According to LAK on r²SCAN geometries, an O atom (bonded to 2 In and 1 Ga; 3.58 Å from the defect) at interstitial H (charge -1; as a hydroxyl; nearest metals Ga at 2.5 Å, Ga at 2.7 Å, In at 2.8 Å, Ga at 3.2 Å and Zn at 3.2 Å) in InGaZnO4 in the amorphous phase (remark: such values missed their lab check; a learned potential made the glass; it may ionize in a larger cell; metals trap two of the electrons, and in HSE06 such forms are almost never as stable as charge +1; includes a lasting rearrangement of the glass) has a quadrupole coupling C_Q of ¹⁷O of 4.95 MHz.